Calculated properties

compound; symmetry; method; photon energy at which the absorption coefficient reaches 10 μm⁻¹ [eV]; reflectivity at 589 nm [%]; RI at 589 nm; k (589 nm); RI at 193 nm; k (193 nm)
VSeSH; Pm; r²SCAN+rVV10; 2.022; 48.32; 5.458; 0.737; 1.004; 1.871